HfWO4 (Pc) (-1.5% biaxial strain in the (100) plane) was studied in DFT (PBE), where its lattice constant a equals 5.282 Å, its lattice constant b equals 4.855 Å, its lattice constant c equals 5.435 Å, its density equals 10.27 g/cm³, its mean distance to the nearest neighbour equals 1.990 Å and its shortest distance from Hf to its first shell of neighbours equals 2.026 Å.
cubic ThB$_{12}$ (No. 225) was studied in r2SCAN meta-GGA (remark: without LO-TO splitting), where its highest zone-center phonon frequency equals 959 cm⁻¹.
Within DFT (PBE), cinnabar-type CdTe (P3121) (remark: doubtful: the gap is so narrow that the bands may be crossed or inverted) is found to have a theoretical smallest direct gap of 0.103 eV. As measured, CdTe (zincblende, F-43m) has a band gap of 1.56 eV (300 K).
Ga2CS (P3m1) was studied in DFT (PBEsol), where its hole mass (harmonic mean over directions) equals 0.315 m_e, its shear modulus (Hill average) equals 54.82 GPa, its Young's modulus (Hill average) equals 138.3 GPa, its elastic constant C11 equals 217.1 GPa, its elastic constant C12 equals 70.94 GPa and its elastic constant C13 equals 35.07 GPa.
Within DFT (PBE), RuHfPb2O6 (C2/m, No. 12) is found to have a mean distance from the Pb site to its 12 nearest neighbours of 2.879 Å.
Within TPSS, VWN2 (Pmm2) (+1.6% biaxial strain in the (001) plane) is found to have a density of states within about 0.2 eV of the Fermi level of 0.483 states/eV per atom.
trigonal MgZn$_{3}$O$_{4}$ (No. 156) (biaxially strained by -1.6% in the (0001) plane) was studied in r2SCAN meta-GGA, where its mean electron effective mass equals 0.25 electron masses.
MoTi (Pm-3m) was studied in DFT (PBE), where its density of states within about 0.2 eV of the Fermi level equals 1.677 states/eV per atom and its mean Fermi velocity equals 4.347 10⁵ m/s.
Within WC, tetragonal SrTi$_{2}$GeO$_{6}$ (No. 123) (P = 4 GPa) is found to have a theoretical smallest direct gap of 2.216 eV.
Within SevenNet-0 (machine-learned potential), tetragonal Ba$_{2}$ZrPbO$_{6}$ (No. 123) is found to have a bulk modulus of 119 GPa.
Within PET-OMat-S (machine-learned potential), monoclinic Cu$_{3}$In$_{5}$ (No. 6) (biaxially strained by -1% in the (001) plane) is found to have an energy relative to the unstrained cell of 0.746 meV/atom and a mean in-plane stress, positive in tension of -0.580 GPa.
Within MACE-MPA-0 (machine-learned potential), trigonal Fe$_{5}$Mn (No. 164) is found to have a volume of 10.7 Å³ per atom.
Within DFT (PBE), an isolated sheet of BiSbS$_{3}$ is found to have a mean distance to the nearest neighbour of 2.643 Å, a height between the outermost atoms of 6.567 Å, a lattice constant a of 3.970 Å, a lattice constant b of 7.079 Å and a mean distance from the S site to its first shell of neighbours of 2.854 Å.
Pt4Ni2CuAgAl8 (Imm2) (+2% biaxial strain in the (001) plane) was studied in DFT (PBE), where its theoretical band gap equals 0.00 eV.
Within rigid-ion Morse (force field), β-Mg$_{2}$SiO$_{4}$ (uniaxially strained by +1% along [001], zero transverse strain) is found to have an energy relative to the unstrained cell of 0.691 meV/atom and a uniaxial stress, positive in tension of 2.195 GPa.
Within DFT (PBEsol), hexagonal HfSiO$_{4}$ (No. 187) ((10$\bar{1}$0)-plane biaxial strain: +2%, cell clamped out of plane) is found to have an energy relative to the unstrained cell of 13.15 meV/atom and a mean in-plane stress, positive in tension of 4.423 GPa.
Within DFT (PBEsol), cubic MgCaAl$_{4}$O$_{8}$ (No. 216) is found to have a density of 3.498 g/cm³, a mean distance to the nearest neighbour of 1.948 Å, a lattice constant a of 8.292 Å and a mean distance from the Ca site to its 4 nearest neighbours of 2.082 Å.
trigonal Sr$_{3}$ZrTiRuO$_{9}$ (No. 156) (under uniaxial strain of -0.8% in the [0001] direction) was studied in DFT (PBEsol) (remark: doubtful: the average over energy may be far from the value at the Fermi level itself, and can even change the other way), where its density of states within about 0.4 eV of the Fermi level equals 0.209 states/eV per atom and its spin polarisation near the Fermi level equals -54.28 %.
trigonal InGaSe$_{2}$ (No. 164) ((0001)-plane biaxial strain: +2.4%, cell clamped out of plane) was studied in HSEsol, where its theoretical band gap equals 0.71 eV.
triclinic HfTiZr$_{2}$O$_{8}$ (No. 2) (biaxially strained by -1.5% in the (001) plane) was studied in DFT (PBEsol), where its theoretical smallest direct gap equals 2.511 eV.
Within GW (G0W0 from PBEsol), 4H-SiC (No. 186) (biaxially strained by -1.5% in the (10$\bar{1}$0) plane) is found to have a theoretical smallest direct gap of 4.246 eV. In the lab, unstrained SiC (3C, F-43m) shows a smallest direct gap of 5.8 eV (X5v-X1c critical point transition, assigned with band calculation, reflectivity).
Within SevenNet-0 (machine-learned potential), cubic Ge$_{5}$SnN$_{8}$ (No. 216) is found to have a bulk modulus of 206 GPa.
monoclinic Li$_{2}$TaNbO$_{6}$ (No. 15) was studied in DFT-LDA (remark: doubtful: it includes the strain energy of another functional's geometry), where its formation energy equals -2.96 eV per atom.
monoclinic GeSi$_{3}$O$_{8}$ (No. 12) (biaxially strained by -1% in the (100) plane) was studied in DFT (PBE), where its mean electron effective mass equals 0.45 electron masses.
Within PBE0@PBE, Pb2SnSe4 (Ama2) (on the lattice of Pb2SnS4) is found to have a theoretical band gap of 2.19 eV.
Within DFT (PBE), monoclinic TiPdSi$_{2}$ (No. 11) ([001], [010] shear strain component = +1.2%) is found to have a theoretical band gap of 0.00 eV.
Within PBE+U, tetragonal SrYFe$_{2}$O$_{5}$ (No. 139) is found to have a net magnetic moment of 0.00 μB per atom.
tetragonal La$_{2}$Y$_{2}$Ni$_{3}$O$_{10}$ (No. 139) was studied in r2SCAN meta-GGA, where its largest spin moment on one atom equals 1.350 μB.
Ga3AlAs4 (P3m1) (at 3 GPa) was studied in DFT-LDA, where its mean electron effective mass equals 0.09 electron masses.
Within DFT (PBEsol), PbGeSiO6 (P2) is found to have a theoretical smallest direct gap of 1.721 eV.
Within PET-OMat-S (machine-learned potential), trigonal NbTa$_{2}$ (No. 164) is found to have a formation energy of 0.00 eV per atom.
Within revPBE, ε-TiH$_{2}$ (No. 139) (biaxially strained by +0.5% in the (110) plane) is found to have a density of states within about 0.2 eV of the Fermi level of 0.536 states/eV per atom, a mean Fermi velocity of 1.943 10⁵ m/s, an energy relative to the unstrained cell of 0.155 meV/atom and a mean in-plane stress, positive in tension of 0.077 GPa.